First-principles data

formula & system & functional & E − E(P63mc, form 1) [meV/atom] \\
\hline
2H-SiC & started as wurtzite & PET-OMAD-S (machine-learned potential) & 3.80 \\